Computed values

With HSE06, we obtain for a pair made of a vanadium-on-silicon substitution and a gallium-on-silicon substitution in 4H-CSi (most favourable atomic arrangement for each defect charge) (remark: the pair may not be bound; not checked against measurements) a lowest principal value of the elastic dipole (positive if it expands the crystal) (charge -2, Fermi level at the valence band top) of 14.7 eV, a middle principal value of the elastic dipole (positive if it expands the crystal) (charge -2, Fermi level at the valence band top) of 15.1 eV and a highest principal value of the elastic dipole (positive if it expands the crystal) (charge -2, Fermi level at the valence band top) of 18.4 eV. With HSE06, we obtain for the (Cu_Ga + As_Ga) complex in zincblende AsGa (most favourable atomic arrangement for each defect charge) a lowest principal value of the elastic dipole (positive if it expands the crystal) (charge -1, Fermi level at the valence band top) of -0.6 eV, a middle principal value of the elastic dipole (positive if it expands the crystal) (charge -1, Fermi level at the valence band top) of 1.5 eV and a highest principal value of the elastic dipole (positive if it expands the crystal) (charge -1, Fermi level at the valence band top) of 1.8 eV.